Simulation summary

ZrN (zirconium nitride) in Fm3̄m, isotropic in-plane tensile strain, (110) orientation, out-of-plane lattice spacing optimized by r2SCAN meta-GGA (remark: past the first instability in r2SCAN) -> min. phonon freq. (10% biaxial strain, small-supercell q-points, excl. Γ acoustic modes, imaginary if < 0) -0.49 THz, min. phonon freq. (12% biaxial strain, small-supercell q-points, excl. Γ acoustic modes, imaginary if < 0) -2.54 THz, min. phonon freq. (20% biaxial strain, small-supercell q-points, excl. Γ acoustic modes, imaginary if < 0) -7.42 THz
bare Ge(100), with buckled dimers (p(2×2)), reaction H2O → OH* + H* (dissociative adsorption), 1.28 nm² cell by transition-state theory on HSE06-D3(BJ)//r2SCAN+rVV10 (remark: r2SCAN+rVV10 missed its lab check on barriers) -> log₁₀ of the rate of crossing the barrier from the gas, per free site, in s⁻¹, at p = 1 Torr and T = 100 °C -2.1, log₁₀ of the rate of crossing the barrier from the gas, per free site, in s⁻¹, at p = 1 Torr and T = 200 °C -1.3, log₁₀ of the rate of crossing the barrier from the gas, per free site, in s⁻¹, at p = 1 Torr and T = 300 °C -0.7, log₁₀ of the rate of crossing the barrier from the gas, per free site, in s⁻¹, at p = 1 Torr and T = 400 °C -0.3, lg(k/s⁻¹), adsorbed state → TS, at 100 °C 1.3, lg(k/s⁻¹), adsorbed state → TS, at 200 °C 3.5